With r2SCAN+rVV10, we obtain for tetragonal Sr₂Ge₂Bi in P4/mbm, No. 127 a width of hyperbolic range of 0.14 eV and a mean interband ε2 from 800 to 2500 nm of 20. Calculations on monoclinic Tl₂PbThSe₄ in P2/m, No. 10 with r2SCAN+rVV10 yield a volume of 30.9 Å³ per atom. Calculations on tetragonal CaLaCu₂O₅ in P4/mmm, No. 123 with HSE06 yield a calculated least direct gap of 1.32 eV. With r2SCAN, we obtain for ScCu9Sn2 in R-3m a resistivity times mean free path along worst axis of 13.4 ×10⁻¹⁶ Ω m².